## Y4AsN2Se (P2/m, monoclinic)
r²SCAN results
volume per atom: 19.0 Å3/atom